{"compound": "the coincidence interface of Ru(0001) with two sheets of graphene", "system": "matched at 13:16 surface cells, rotated by 13.9°, graphene strained by -1% and -1%", "method": "rev-vdW-DF2", "remark": "not checked against measurements; an idealized interface; a lower structure may exist; its electronic or magnetic state is unsure", "work of cleaving inside the Ru, leaving its interfacial layer attached [J/m²]": 6.38}